| compound | space group | method | mean Li–neighbor distance (12 nearest neighbors) [Å] | mean Cd–neighbor distance (12 nearest neighbors) [Å] |
|---|---|---|---|---|
| Li₃Cd₃Ag₆Sn₄ | Cm | DFT-PBE | 3.029 | 3.057 |